Computed values

| crystal | symmetry | case | theory | remark | result |
|---|---|---|---|---|---|
| In6NP5 | P2, #3 | neutral Vac(In) (next to 1 N), 24-atom simulation cell, with respect to the elemental phases | MACE-MPA-0 (machine-learned potential) | - | defect formation energy 2.9 eV |
| ordered Hf0.5Zr0.5N (1 1 0) | P4/mmm, #123 | 9.1 Å thick layer | SevenNet-0 (machine-learned potential) | - | surface energy 1.0 J m-2 |
| MoSi2-type Hf2Cu | I4/mmm, #139 | neutral Vac(Cu), 27-site supercell, μ_Cu at the Cu-rich limit | TPSS | doubtful: it includes the strain energy of another functional's geometry | defect formation energy 1.1 eV |
| CuAuSn (0 0 1) | I4/mmm, #139 | 13.0 Å thick layer | PBEsol | - | surface energy 0.9 J m-2 |
| ZrPtP2F2 | Pm, #6 | - | PBE+D3(BJ) | - | cell volume per atom 18 Å^3/atom |
| GePbCSn (11-20) | P3m1, #156 | 8.1 Å thick layer | LDA | - | E_vac − E_VBM 4.7 eV |
| 3R-MoS2 | R3m, #160 | isolated sheet, 1-layer | PBE+D3(BJ) | - | cleavage energy 0.5 J m-2 |
| NaLiTa2O6 | R3, #146 | neutral Vac(Ta) (site 1 of 2), 40-atom supercell | PBEsol | - | average outward relaxation of the first-neighbor shell around the defect -0.204 Å; largest displacement of a host atom 0.754 Å |
| CoNiSi2 (0 0 1) | P2_1, #4 | 13.3 Å thick layer | PET-OMat-S (machine-learned potential) | - | surface energy 1.1 J m-2 |
| LiSi2N3 | - | (110) film, about 9 Å thick (on the ordered crystal's own axes), with Ag for the outermost Li | PBE0@PBE | - | calculated minimum vertical band gap 4.937 eV |
| ordered Hf0.25Zr0.75 | P6_3/mmc, #194 | - | PBE | - | density of states N(E) averaged over approximately EF ± 0.4 eV 0.998 states/eV per atom |
| AgCrS2 (11-20) | R3m, #160 | 6.9 Å thick layer | PBEsol | - | E_vac − E_VBM 4.8 eV |
| AlIn3Ga2Sb6 | P1, #1 | - | PET-OMAD-S (machine-learned potential) | - | ΔHf -0.1 eV per atom |
| B-type Sc2O3 | C2/m, #12 | neutral Vac(Sc) (site 1 of 3), 30-atom supercell | PBE | - | highest spin magnetic moment among all atomic sites 0.610 Bohr magnetons |
| Hf3ZrO8 | P-4m2 | Bi substituting for Hf (site 1 of 2), 16.7% Bi | PBE | - | calculated largest Eg near the Fermi energy 2.264 eV; calculated HOMO-LUMO energy gap ΔEHL 0.000 eV |
| Li2TaNbO6 | R3, #146 | - | GW (G0W0@PBE) | - | calculated band-gap energy 5.1 eV |
| Sb4AsTe4Br | Cm, #8 | - | vdW-DF-cx | - | calculated minimum vertical band gap 0.258 eV |
| Al2AsSb | R3m | - | r2SCAN | - | cell volume per atom 26 Å^3/atom |
| Zr2TiC3 (0 0 1) | Immm, #71 | 4.9 Å thick layer | PBEsol | - | vacuum work function 3.4 eV |
| ordered WS1.5Se0.5 | Cm, #8 | isolated sheet, 3 ML | PET-OMAD-S+D3(BJ) (machine-learned potential) | - | cleavage energy 1.0 J m-2 |
| ordered Zr0.25Ti0.75N | C2/m, #12 | - | PBEsol | - | ΔHf -1.9 eV per atom |
| MoAsF | R3m, #160 | isolated sheet, 1-layer | HSE06 | doubtful | E_vac − E_VBM 6.2 eV |
| Ni2MnGa (1 0 0) | I4/mmm, #139 | 5.6 Å thick layer | LDA | - | density of states N(E) averaged over approximately EF ± 0.2 eV 0.654 states/eV per atom; spin polarization near EF -28.69 %; highest spin magnetic moment among all atomic sites 4.188 Bohr magnetons |
| GeSc2Te4 | I-4m2 | (100) surface, 8.9 Å film | PBE | - | mean NN distance 2.812 Å; extent of the slab's atomic coordinates along the surface normal 6.942 Å; closest atom–atom distance 2.713 Å |
| chalcopyrite CuGaSe2 | I-42d | In substituting for Ga, 1 in 8 | r2SCAN | doubtful: it includes the strain energy of another functional's geometry | substitutional energy 0.2 eV |
| InGaN2 | P3m1 | neutral N vacancy (next to 1 Ga and 3 In), under +1% of biaxial strain in the (0001) plane (on the ordered crystal's own axes), 36-atom cell, from the pure elements | LDA | doubtful: it includes the strain energy of another functional's geometry | defect formation energy 2.4 eV |
| Tl2SnCl6 (1 1 1) | Fm-3m, #225 | 17.8 Å thick layer | PBE | - | E_vac − E_VBM 7.3 eV |
| LuF3 | P-3c1 | neutral F vacancy (next to 6 F and 3 Lu), 24-atom cell, F-rich | PBE | - | defect formation energy 6.0 eV |
| BaHfTe3 (1 0 0) | Pnma, #62 | 12.0 Å thick layer | PBE0@PBE | - | E_vac − E_VBM 5.8 eV |
| NiAgCu2 | P2_1/m, #11 | - | r2SCAN | - | density of states N(E) averaged over approximately EF ± 0.4 eV 0.569 states/eV per atom |
| InGaSeTe | - | neutral Vac(Se) in a sheet, 36-atom simulation cell, with respect to the elemental phases | r²SCAN+rVV10 | - | defect formation energy 3.6 eV |
| matlockite (PbFCl) | P4/nmm | neutral F vacancy, 24-atom cell | PBE | - | net spin magnetization integrated over the cell 0.999 Bohr magnetons; highest spin magnetic moment among all atomic sites 0.104 Bohr magnetons |